DFT results

PtHfSe$_{4}$ (space group P2/m, No. 10) by r²SCAN+D3(BJ) => volume 23 Å³ per atom
Hg$_{3}$SeTe$_{2}$ (space group I$\bar{4}$m2, No. 119) by WC => volume 34 Å³ per atom
TiZnPr$_{2}$O$_{6}$ (space group Fm$\bar{3}$m, No. 225) by GGA-PBEsol => volume 12 Å³ per atom
KRbAs$_{2}$F$_{12}$ (space group P$\bar{1}$, No. 2) by GGA-PBEsol => volume 15 Å³ per atom